First-principles data

crystal & space group & system & method & E_strain [meV per atom] & mean biaxial stress (tension positive) [GPa] \\
\hline
tetragonal VLiBeO4 & #82 & +2.25% biaxial strain in the (100) plane & DFT (PBEsol) & 4.101 & 2.601 \\